* Sr2NiF6 (strontium nickel fluoride) [P-3m1]: MN15 calculated energy band gap 7.76 eV
* Mo2Al2C [P63/mmc]: r²SCAN calculated energy band gap 0.00 eV
* diantimony trioxide [P2_1/m]: MN12-SX calculated energy band gap 3.90 eV; vs experimental value: Sb2O3 (senarmontite, Fd-3m): band gap 4.2 eV
* 2H-barium nickel trioxide [P6_3/mmc], (11-20) in-plane biaxial strain of -2%: PBEsol+DMFT calculated energy band gap 1.88 eV
* monoclinic barium bismuth oxide [C2/m], uniaxial strain ε = +1.5% along [001]: SCAN+rVV10 calculated energy band gap 0.44 eV
* HgLi2GeS2Se2 [Fmm2], (001) in-plane biaxial strain of +2%: evGW0@r2SCAN calculated energy band gap 2.55 eV
* C11H7AuIN [P-1], under 4 GPa pressure: HSE06+D3(BJ) calculated energy band gap 2.95 eV
* Ir2Mo2Si3Ge [P4mm]: r²SCAN calculated energy band gap 0.00 eV
* ordered In0.5Ga0.5S0.25Se0.75 [Pm], (001) in-plane biaxial strain of -2.4%: HSE06+D3 calculated energy band gap 2.06 eV
* Ba2CdF6 (barium cadmium fluoride) [I4/mmm], lattice parameters set to Ba2MgF6 values: HSEsol calculated energy band gap 5.36 eV
* Zr5Ta intermetallic [P-62m]: LAK calculated energy band gap 0.00 eV
* L12 GaPt3: HSE06 calculated energy band gap 0.00 eV
* Zn2CuGaSe4 (zinc copper gallium selenide) [Amm2]: r2SCAN+rVV10 calculated energy band gap 0.00 eV
* LaCmBr3Cl3 [P-6], -1.5% uniaxial strain along [11-20]: r²SCAN calculated energy band gap 3.83 eV
* NbWMo6 intermetallic [P4/mmm]: rSCAN calculated energy band gap 0.00 eV
* BeCdSe2 [I-42d]: r²SCAN calculated energy band gap 2.32 eV